* Cu (Fm3̄m, No. 225), Cu-site Sc impurity at the 60° dislocation (b = 1/2⟨110⟩), 1/2⟨110⟩(111) slip system, dislocation line along ⟨110⟩, one defect every 7.6 Å along the dislocation: PBEsol nearest-neighbor distance of Sc at the dislocation core 2.56 angstrom, Löwdin atomic charge of Sc at the dislocation core -0.10 e, distance of the lowest-energy site from the dislocation core centre 3.5 angstrom, excess Voronoi volume of its most stable site in the clean dislocation core 5.9 %
* cubic BN, Nb_{B}: r²SCAN with HSE06 band edges zero-phonon line energy E_ZPL for capture of a hole by the defect with charge 0 3.53 eV, lattice reorganization energy λ (h⁺ capture, initial q = 0) 0.45 eV, ⟨ħω⟩ (h⁺ capture, initial q = 0) 130 meV, Huang–Rhys factor (lower bound) for hole capture in the 0 charge state 3.4, classical activation energy for non-radiative capture of a hole by the defect with charge 0 5.28 eV, emission bandwidth at 300 K for hole capture by a center of charge 0 0.57 eV